DFT results

compound; space group; functional; result
C8H12Cl4N4S2Zn; P-1; r²SCAN+rVV10 shifted to the HSE06 gap; "onset of direct absorption at 1 per μm 4.29 eV; calculated onset above band gap 0.21 eV; onset of direct absorption at 10 per μm 4.36 eV; direct absorption at 589 nm 0.00 per μm; efficiency of an ideal solar cell 0.5 μm thick by direct absorption 0.0 %"
C2H4O2N2; P2_1/c; r²SCAN+rVV10; "field gradient Vzz (C) 3.38 ×10²¹ V/m²; field gradient's asymmetry (C) 0.77; field gradient Vzz (O) -13.3 ×10²¹ V/m²; field gradient's asymmetry (O) 0.49; quadrupole coupling size (O) 8.21 MHz; highest NQR line (O) 2.36 MHz"
Ba8PtGa2; C2/m; r²SCAN+rVV10; bulk modulus 12 GPa
YbKAsS4; P2_1/m; r²SCAN+rVV10; "mean Bader charge (K) 0.85 e; mean Bader charge (Yb) 1.65 e; mean Bader charge (As) 1.12 e; mean Bader charge (S) -0.90 e"
ZnNiCoTa; F-43m; DFT-r2SCAN; "states at Fermi level with spin-orbit coupling 0.22 per eV per atom; cohesive energy with spin-orbit coupling 4.78 eV/atom"
CeIr5; P6/mmm; DFT-r2SCAN; "magnetisation 0.026 T; spin polarisation at Fermi level 7 %"
Sn6AuAg3; P2_1/c; DFT-r2SCAN; volume 24 Å³ per atom
CrBaCsCl6; P312; r²SCAN+U+rVV10; "electron mass (in the ab plane) 21 m_e; electron mass (along c) 10 m_e"
AgAu5; P4/mmm; DFT-r2SCAN; "colour CIELAB (L*) 86; colour CIELAB (a*) 17; colour CIELAB (b*) 27; colour CIELAB (C*) 32"
Ta5HfC5; C2/m; DFT-r2SCAN; "permittivity at 633 nm (ε1) 5.5; permittivity at 633 nm (ε2) 18"
Al4GaAg; P2/c; DFT-r2SCAN; "mean Bader basin volume (Ag) 21.8 Å³; mean Bader basin volume (Ga) 20.1 Å³; mean Bader basin volume (Al) 14.5 Å³"
InCr4GeC2; P-6m2; DFT-r2SCAN; "field gradient Vzz (In) -22.3 ×10²¹ V/m²; field gradient's asymmetry (In) 0.00; quadrupole coupling size (In) 417 MHz; highest NQR line (In) 69.5 MHz; field gradient Vzz (Ge) -18.8 ×10²¹ V/m²; field gradient's asymmetry (Ge) 0.00"
Cs4CdGe2O7; P-1; DFT-r2SCAN; "electron density of states mass 0.48 m_e; effective density of conduction states at 300 K 8.2e+18 per cm³; distance to the next conduction band 1.62 eV; hole mass 8.7 m_e; hole density of states mass 11 m_e; effective density of valence states at 300 K 8.6e+20 per cm³"
ZnAu5La; I-4m2; DFT-r2SCAN; "reflectance (450 nm) 50 %; reflectance (550 nm) 61 %; reflectance (633 nm) 64 %; reflectance (650 nm) 63 %"
PdAuSe4; C2/m; DFT-r2SCAN; resistivity times mean free path along worst axis 37.3 ×10⁻¹⁶ Ω m²
In3ZnLa3; C2/m; DFT-r2SCAN; "plasma frequency 1.64 eV; rms Fermi velocity 2.38 ×10⁵ m/s; resistivity times mean free path 47.3 ×10⁻¹⁶ Ω m²; lowest plasma frequency 1.49 eV; highest plasma frequency 1.72 eV; resistivity times mean free path along best axis 40.2 ×10⁻¹⁶ Ω m²"
MgFe3(PO4)3; P1; DFT-HSE06; "sizes of the largest moments within atomic spheres (Fe) 3.85 μB; sizes of the largest moments within atomic spheres (O) 0.14 μB"
ordered Cs0.5Rb0.5AtO3; Pm; DFT-r2SCAN; "electron density of states mass 0.46 m_e; effective density of conduction states at 300 K 7.8e+18 per cm³; distance to the next conduction band 0.13 eV; hole mass 0.45 m_e; hole density of states mass 0.43 m_e; effective density of valence states at 300 K 7e+18 per cm³"
Ca3Zn3Ga2; Cmcm; DFT-r2SCAN; energy of formation -0.4 eV per atom
Ca5Sr4Ba4; I4/m; DFT-r2SCAN; energy of formation 0.0 eV per atom
Au6RhMn2; C2/m; DFT-r2SCAN; states at the Fermi level 0.29 per eV per atom
CeNaTeS; R3m; r²SCAN+rVV10 shifted to the HSE06 gap; "calculated onset above band gap 0.11 eV; onset of direct absorption at 10 per μm 3.82 eV; direct absorption at 589 nm 0.00 per μm; efficiency of an ideal solar cell 0.5 μm thick by direct absorption 10.6 %"
Y3La2Se4; Immm; r²SCAN+rVV10; net moment 0.1 μB per atom
In3MnNa3S8; R-3m; r²SCAN shifted to the HSE06 gap; "refractive index at long wavelengths 2.56; electronic permittivity 6.55; refractive index at 589 nm 3.04; birefringence at long wavelengths 0.248; birefringence at 589 nm 0.852; onset of direct absorption at 1 per μm 1.69 eV"